{"compound": "BiSbSeTe₂", "system": "Br-on-Te substitution (BrTe) (next to 3 Bi) in a sheet, 7.14% Br-doped", "method": "HSE06", "largest local magnetic moment (spin contribution) [μ_B]": 0.043}
{"compound": "Ag3ScAl2O6", "space_group": "C2/m", "method": "BEEF-vdW", "electron effective mass [mₑ]": 0.48}
{"compound": "MgSbSe₂Br", "system": "(110) slab, approximately 11 Å thick, indexed in the ordered unit cell, with Cl on the outermost Br sites", "method": "HISS+SOC", "calculated E_g^dir [eV]": 2.670}
{"compound": "SnSSe", "space_group": "C2/m, #12", "system": "two-dimensional crystal, 2-layer stack", "method": "optB86b-vdW", "ionisation energy [eV]": 6.3}
{"compound": "barium hafnium selenide (BaHfSe₃)", "space_group": "P1̄, #2", "method": "PBEsol", "volume [Å^3/atom]": 27}
{"compound": "SnMg₂Ge₃O₆", "space_group": "Cm, #8", "method": "r2SCANh", "remark": "doubtful: it includes the strain energy of another functional's geometry", "mixing enthalpy with respect to C2/m MgSn₂O₃ and C2/m MgGe₂O₃ [meV per atom]": 16.04}
{"compound": "Ir-Ni-Cu-Al compound IrNiCuAl", "space_group": "F4̄3m, #216", "system": "(110) face, 6.2 Å thick film", "method": "BEEF-vdW", "remark": "doubtful: the cell's symmetry or starting geometry may have kept it from a lower structure", "work function Φ [eV]": 5.1}
{"compound": "Ca2CuAl3", "space_group": "P63/mmc", "method": "SevenNet-l3i5 (machine-learned potential)", "volume [Å^3/atom]": 20}